| formula | space group | method | magnetic moment per atom [μ_B/atom] |
|---|---|---|---|
| TaPtTe5 | #63 | r2SCAN+D4 | 0.00 |